Calculated properties

PbSn3C2Ge2 (space group R3m) | PET-MAD-S 1.6 (machine-learned potential) (remark: doubtful: the cell and its end members may not have kept one structure) | mixing energy relative to Pb2CGe and Sn2CGe in the R3m structure 22.17 meV atom⁻¹